Computed values

When the reaction O-SiH2Me* + NH3 → O-SiHMe(NH2)* + H2 (co-reactant's ligand exchange; following O-H* + SiH3Me → O-SiH2Me* + H2; the grafted Si is bonded to one O of the surface) on α-cristobalite SiO2(101) with 4.9 single silanols per nm² (1.63 nm² cell) is calculated with HSE06-D3(BJ)//r2SCAN+rVV10, the slab LUMO energy relative to vacuum after the reaction step (any gaseous product removed) is -1.00 eV.